Simulation summary

Formula, Symmetry, System, Theory, Remark, Result
reaction SiF₃Cl(g) + e⁻ → SiF₃⁻(g) + Cl(g), -, -, CCSD(T)//ωB97X-D3(BJ), not checked against measurements, "E_th (thermochemical, 0 K) 2.67 eV"
amorphous indium-zinc oxide (1:3 In:Zn), -, "O atom (bonded to 4 Zn; 3.86 Å from the defect) at an O vacancy (charge +2; the missing O was bonded to 2 In and 2 Zn; nearest metals In at 1.6 Å, Zn at 2.8 Å, In at 2.8 Å, Zn at 3.2 Å and Zn at 3.2 Å)", r2SCAN, "not checked against measurements; a learned potential made the glass; includes a lasting rearrangement of the glass; without the cell's charged background, about 0.2 eV higher per unit of positive charge; with the core hole its sign may differ", "initial-state ΔBE(O 1s) vs. the O mean in the defect-free film 0.08 eV; ΔE_B(O 1s, initial state) with respect to the same site in the defect-free cell 0.34 eV"
gallium nitride, -, "complex formed by a substitutional As impurity at the N site and a missing Ga atom (As_N–v_Ga), total magnetic moment 1 μB for q = 0 and 0 μB for q = -1", r2SCAN, the same atoms are lower as another defect; it has rearranged away from the named sites; one vibration describes it poorly; one charge is never the lowest (negative U); such values missed their lab check, "Huang-Rhys parameter for charge state 0, from the relaxed geometry of charge state -1 55; effective phonon energy at charge 0, 0/-1 configuration coordinate 24 meV; effective phonon energy at charge -1, 0/-1 configuration coordinate 21 meV; luminescence band width at 0 K for capture of a hole by the defect with charge -1 0.29 eV"
amorphous indium-gallium oxide (2:1 In:Ga), -, "O atom (bonded to 2 In and 1 Ga; 1.59 Å from the defect) at an O vacancy holding two H (charge +2; as one H on metal and a hydroxyl; the missing O was bonded to 4 In; nearest metals In at 2.1 Å, In at 2.2 Å, In at 2.3 Å, In at 2.6 Å and In at 3.6 Å)", HSE06 on r2SCAN geometries, such values missed their lab check; a learned potential made the glass, oxygen-17 quadrupolar coupling C_Q -3.09 MHz
reaction Ru(EtCp)2* + O* → Ru(cyclo[C(CH2CH3)CCHCHCH])(EtCp)* + OH* on Ru(10-15), -, -, harmonic transition-state theory on RPBE//rev-vdW-DF2, -, "log10(k_f/s⁻¹) at 200 °C, per site at unit coverages -0.4; log10(k_f/s⁻¹) at 300 °C, per site at unit coverages 1.7; log10(k_f/s⁻¹) at 400 °C, per site at unit coverages 3.3; log10 of the reverse reaction rate per site in s⁻¹ at unit coverages and 300 °C -15.4"
wurtzite-structure GaN containing 16.7 at.% magnesium and 8.33 at.% niobium relative to total cations, -, "fully relaxed, one Ga₃₆Mg₈Nb₄N₄₈ SQS, uniform switching through the layered hexagonal (P6_3/mmc) structure", r2SCAN+rVV10, not checked against measurements, "ferroelectric switching barrier 315.8 meV per formula unit; energy offset of the reversed-polarization state from the starting state, without dopant migration 4.8 meV per formula unit; spontaneous polarization P_s (half the switched charge along c) 128.9 μC cm⁻²"
water-induced splitting of the Si–N linkage of Si(NH₂)₃-NHSi(NH₂)₃ (a molecular model of silicon nitride) in aqueous media, -, "3 additional explicit water molecules, pure water, associative mechanism", ωB97M-V/SMD//B3LYP-D4, this method missed its lab check, ΔE_el(separated reactants → product complex) -112.8 kJ mol⁻¹
clean Pt(111) surface, -, "reaction HfCpCl3 → C5H4Cl3Hf* + H* (by C-H scission; HfCpCl3 = trichloro(cyclopentadienyl)hafnium), 1.07 nm² periodic slab model", r2SCAN+rVV10, not checked against measurements; its electronic state is in doubt, "ΔE, separated reactants → adsorbed products, annealed surface -2.16 eV"
C in place of one Co atom in the top plane of the Co/Si-terminated CoSi2(110) surface, -, -, rev-vdW-DF2, -, vertical position of C above the clean surface's outermost atoms -0.43 Å; C off-centering distance 0.64 Å; d_min(C–Si) 1.94 Å; Bader effective charge of C -2.33 e; maximum displacement of the host atoms 0.53 Å
beryllium, P6₃/mmc, "(101̄0) cleavage, fracture between adjacent planes of atoms initially 1.31 Å apart", RPBE on rescaled r2SCAN geometries, not checked against measurements, "relaxed W_sep (1×1 cell, total for the two surfaces) 3.53 J/m²; rigid decohesion energy (sum over both surfaces, no relaxation) 3.69 J/m²; rigid-block cohesive strength estimated at the separation of maximum traction in r2SCAN 31.4 GPa"
Lu₅Si₃C, P6₃/mcm, at the r2SCAN equilibrium geometry, r2SCAN, -, "ballistic-limit conductance per cross-sectional area, current crossing the (0001) plane 0.407 ×10¹⁵ S/m²; ballistic-limit conductance per cross-sectional area, current crossing the (101̄0) plane 0.192 ×10¹⁵ S/m²; ballistic-limit conductance per cross-sectional area, current crossing the (112̄0) plane 0.192 ×10¹⁵ S/m²; ballistic-limit conductance per cross-sectional area, current crossing the (101̄1) plane 0.341 ×10¹⁵ S/m²"
Al/Ta co-doped tetragonal ZrO₂ (P42/nmc) with 6.25% Al and 6.25% Ta on the cation sites, -, "Zr₂₈Al₂Ta₂O₆₄ SQS supercell, one configuration, matched to the polar phase's (001) plane at 0% biaxial strain, own lowest-energy orientation", HSE06 on r2SCAN+rVV10 geometries, "not checked against measurements; the tetragonal cell is distorted, and is tetragonal only on average", computed bandgap (counting any defect levels) 5.49 eV
reaction H2* + Cl* → HCl* + H* on Al-terminated γ-TiAl(110), -, -, harmonic transition-state theory on optB88-vdW//rev-vdW-DF2, "the same calculation in rev-vdW-DF2 missed its lab check on barriers; a lower path, on which other bonds change too, may exist", "log10(k_f/s⁻¹) at 200 °C, per site at unit coverages -5.1; log10(k_f/s⁻¹) at 300 °C, per site at unit coverages -2.4; log10(k_f/s⁻¹) at 400 °C, per site at unit coverages -0.5; log10 of the reverse reaction rate per site in s⁻¹ at unit coverages and 300 °C 5.3"
gaseous benzaldehyde, -, "C atom (bonded to H and 2 C; C-C 1.38 to 1.40 Å; one of 2 alike), single molecule in vacuum", PBEsol ΔSCF on r2SCAN+rVV10 geometries, -, "C 1s CEBE (vs. vacuum, calibrated to one measured line) 290.72 eV; C 1s binding energy shift relative to C bonded to 4 H in gas-phase CH₄ -0.12 eV"
molecular O₂ at an interstitial site in a-InGaZnO₄ with a reduced density of 5.53 g/cm³, -, "located by a void, where at net charge 0 it sits as triplet molecular O₂, one O free of metal bonds and the other forming a 2.38 Å Zn–O bond, electron chemical potential at the CBM, gaseous O₂ as reference state", r2SCAN, "a learned potential made the glass; not checked against measurements, and a related check on crystals missed; without dispersion; one site in one model; in a larger cell the conduction band may take its electrons", E_f (q = -1) 0.27 eV
a-SiO₂ with 4.1 surface OH sites per nm², -, "band of the bend of OH bonded to Si (mixed with the motion of the slab's own bonds; antisymmetric Si-O stretch of OH bonded to Si; the 2nd highest in wavenumber of 4 such; 2 modes per cell), slab model with a cell area of 1.5 nm²", r2SCAN+rVV10, "such values missed their lab check in r2SCAN+rVV10; one small patch, and a learned potential made the glass", harmonic frequency ω of the band's lowest-frequency mode 1049 cm⁻¹; position of the band's highest-lying mode in the harmonic approximation 1063 cm⁻¹; harmonic vibrational wavenumber for light polarised along the surface normal 1061 cm⁻¹; ν̃_harm for in-plane polarised light 1050 cm⁻¹
amorphous In-Ga-Zn-O (In:Ga:Zn = 1:1:4), -, O atom (of those within 4 Å) whose 1s level changes most at an O vacancy (charge 0), r2SCAN with a full core hole, such values missed their lab check; a learned potential made the glass; some sites may ionize in a larger cell; some sites include a lasting rearrangement of the glass, "defect-induced shift of the O K-edge XANES centroid for the same atom (mean of 16 sites) -0.11 eV; defect-induced shift of the O K-edge XAS centroid for the same atom (lowest of 16 sites) -0.46 eV; first-moment (centroid) shift ΔE of the O K-edge absorption versus the same atom in the defect-free host, highest of 16 sites 0.21 eV; 1σ scatter of the O K-edge XAS center-of-gravity shift over 16 sites 0.18 eV; O K-edge absorption centroid shift relative to the same atom without the defect, averaged over the 4 sites coordinated by 1 Ga and 3 Zn -0.08 eV; shift of the centroid of the O K-edge absorption (relative to the same atom without the defect, mean over the 4 sites where it's bonded to 4 Zn) -0.12 eV"
gallium arsenide, F4̄3m, "ordered alloy with antimony at a site fraction x = 1/4 on the arsenic sublattice, Ga₄As₃Sb (P4̄3m), uncharged cell, pure shear stress on (111) along [112̄], other stresses zero", r2SCAN, -, E_strain at shear strain γ = 1.4% 0.6 meV per atom; E_strain at shear strain γ = 3.5% 3.2 meV per atom; E_strain at shear strain γ = 7% 12.4 meV per atom; E_strain at shear strain γ = 10.5% 27.0 meV per atom; E_strain at shear strain γ = 14% 46.0 meV per atom; E_strain at shear strain γ = 17.5% 68.7 meV per atom
Rh3Te8, R-3, r2SCAN structure, r2SCAN + Boltzmann transport with a constant mean free path, "this method missed its lab check; without dispersion, so weakly bound layers or chains may lie too far apart; so anisotropic that a polycrystal's value can lie far from the mean", "295 K ordinary Hall coeff. (low field, B along a, − for electrons, + for holes) -18.4 ×10⁻¹⁰ m³/C; ordinary weak-field Hall coefficient at 295 K with the field along the c axis (negative for electron-like carriers) -15.6 ×10⁻¹⁰ m³/C; orientationally averaged weak-field ordinary Hall coefficient at 295 K -17.4 ×10⁻¹⁰ m³/C"
"freestanding ZrO₂ membrane with (011) faces and 8 cation layers, derived from the polar oIII polymorph (Pca2_1)", -, "polar axis [001], 1 × (O → NH) per side per 38 Å², surfaces named by the polarization before relaxation", HSE06 on r2SCAN+rVV10 geometries, "not checked against measurements; the film left that phase as it relaxed, and what it became depends on the search", "surface excess energy per unit area, averaged over the top and bottom surfaces and referenced to the crystal and free NH₃ and H₂O at 0 K 1.661 J/m²; E_rel w.r.t. bulk monoclinic P21/c, NH₃(g) and H₂O(g) at 0 K 553.0 meV per cation"
the reaction 7 CoSi2(s) + Co(CO)4(g) → 8 CoSi(s) + 2 SiO2(s) + 4 SiC(s), -, -, optB88-vdW//rev-vdW-DF2, "this method missed its lab check, putting depositions too far uphill", reaction energy from total electronic energies -14.68 eV; reaction free energy at 200 °C with each gas at 1 bar -12.64 eV; reaction free energy at 300 °C with each gas at 1 bar -12.24 eV; reaction free energy at 400 °C with each gas at 1 bar -11.83 eV
wurtzite-structure Al₀.₇₅Sc₀.₂₅N containing 4.17 at.% calcium and 4.17 at.% hafnium relative to total cations, -, "zero stress, one Al₃₂Sc₁₂Hf₂Ca₂N₄₈ special quasirandom structure (SQS)", r2SCAN+rVV10, -, "open-circuit LA velocity along c, v_L^D 8.56 km s⁻¹"
the transition state of the gas-phase ligand exchange Pt(MeCp)(CH3)3 + Al(CH3)2Cl → Pt(MeCp)(CH3)2Cl + Al(CH3)3, -, "singlet path, step 2 of 2", ωB97X-D3(BJ), -, absolute value of the imaginary frequency 87 cm⁻¹; Σq_Hirshfeld (atoms of reactant 1) 0.26 e
gaseous Ta(OH)3, -, name: trihydroxotantalum, r2SCAN-D4//ωB97X-D3(BJ), not checked against measurements, ionization energy without geometry relaxation 6.17 eV; adiabatic ionization energy 6.07 eV
the gas-phase dissociative electron attachment e⁻ + AlCl2(SH) → AlCl2⁻ + SH, -, -, B2GP-PLYP-D3(BJ)//ωB97X-D3(BJ), not checked against measurements, "E_th (thermochemical, 0 K) 1.68 eV"
MnP-type NiSi(010) / 12.3 C atoms nm⁻² / MnP-type NiSi(010), -, "lower layer first, close-packed rows parallel", r2SCAN, this method missed its lab check; an idealized interface; the parted faces rebuild; a lower structure may exist, work of separation for the easiest cleavage plane 2.57 J/m²
"atomic S adsorbed on Ir(111), with a quarter layer of O in fcc hollows (2×2)", -, 0.98 adsorbates per nm², RPBE, -, shortest S(adsorbate)-Ir(surface) bond length 2.30 Å
otherwise H-covered Si(001)-2×1, -, "band of the antisymmetric deformation of CH3 bonded to Ge (2 modes per cell) at the reacting site after the step SiH3CH3(g) → SiH3* + CH3* (at the two atoms of one dimer (bare Ge and bare Ge)), 2.4 nm² cell", PBEsol, not checked against measurements; the product may have lower forms, I_IR per cell (E ⊥ surface) 0.7 km/mol
an isolated pair of neutral Ar and Ga atoms, -, "lowest electronic state found, spin-unrestricted", scalar-relativistic r2SCAN, -, N↑ − N↓ at 0.5 Å separation 1; N↑ − N↓ at 0.6 Å separation 1; N↑ − N↓ at 0.7 Å separation 1; N↑ − N↓ at 0.8 Å separation 1; N↑ − N↓ at 0.9 Å separation 1; N↑ − N↓ at 1 Å separation 1
splitting of adsorbed Al(N(CH₃)₂)2F into surface-bound Al(N(CH₃)₂)2 and one fluorine adatom on the aluminum-terminated (110) face of Al₃Ti, -, -, harmonic transition-state theory on RPBE//rev-vdW-DF2, -, "log10(k_1/s⁻¹), forward step, T = 200 °C 7.8; log10(k_1/s⁻¹), forward step, T = 300 °C 8.8; log10(k_1/s⁻¹), forward step, T = 400 °C 9.5; log10 of the reverse reaction rate per site in s⁻¹ at unit coverages and 300 °C 11.1; log10 of the reactive sticking probability at 300 °C -0.1"
gas-phase dissociative ionization e⁻ + W(NtBu)(NMe2) → W(NMe2)⁺ + NtBu + 2 e⁻, -, -, r2SCAN-D4//ωB97X-D3(BJ), not checked against measurements; a ground state's spin is unsure, "E_th (thermochemical, 0 K) 11.55 eV"
"Sb–Au pair (neutral atoms, isolated)", -, "state: lowest found, energy reference: free atoms", scalar-relativistic Hartree-Fock, not checked against measurements, E_int at R = 1.5 Å 38.72 eV; E_int at R = 1.6 Å 24.77 eV; E_int at R = 1.8 Å 9.663 eV; E_int at R = 2 Å 3.187 eV; E_int at R = 2.2 Å 0.493 eV; E_int at R = 2.4 Å -0.503 eV